Calculated properties

Calculations on SiB2O5 (space group P-421m) with PBEsol yield a total magnetic moment per atom of 0.00 μB/atom.
Calculations on ordered Hg$_{0.25}$Zn$_{0.75}$S (space group I-42m) with r²SCAN+rVV10 yield a total magnetic moment per atom of 0.00 μB/atom.
With LDA, we obtain for Au$_2$CoZr$_2$ (space group I4/mmm) a total magnetic moment per atom of 0.00 μB/atom.
With r²SCAN, we obtain for B$_2$BeS$_4$ (space group I-4) a total magnetic moment per atom of 0.00 μB/atom.
Calculations on As$_9$Ga$_{11}$Te$_2$ (space group P3m1) with r²SCAN yield a total magnetic moment per atom of 0.00 μB/atom.
Calculations on Gd$_2$HPt$_6$ (space group R3m) with r²SCAN yield a total magnetic moment per atom of 1.56 μB/atom.
Calculations on monoclinic CaO$_5$Si$_2$ with r²SCAN yield a total magnetic moment per atom of 0.00 μB/atom.
With PBEsol, we obtain for cubic Laves phase Au$_2$Na a total magnetic moment per atom of 0.00 μB/atom.
With r²SCAN, we obtain for CNTh$_2$Tl (space group I-4m2) a total magnetic moment per atom of 0.00 μB/atom.
Calculations on B2 RhGa (space group Pm-3m) with r²SCAN yield a total magnetic moment per atom of 0.00 μB/atom.
Calculations on Cu$_4$KLa (space group P6/mmm) with PBE yield a total magnetic moment per atom of 0.00 μB/atom.
With r²SCAN, we obtain for BPaRu$_3$ (space group Pm-3m) a total magnetic moment per atom of 0.00 μB/atom.
With r²SCAN+rVV10, we obtain for PbCrO4 (space group I41/a) a total magnetic moment per atom of 0.00 μB/atom.
With r²SCAN, we obtain for CuS (space group P6$_3$mc) a total magnetic moment per atom of 0.00 μB/atom.
Calculations on F$_2$NbO$_4$V (space group P2$_1$) with r²SCAN yield a total magnetic moment per atom of 0.00 μB/atom.
With r²SCAN+rVV10, we obtain for Au$_3$LaO$_6$ (space group R-3m) a total magnetic moment per atom of 0.00 μB/atom.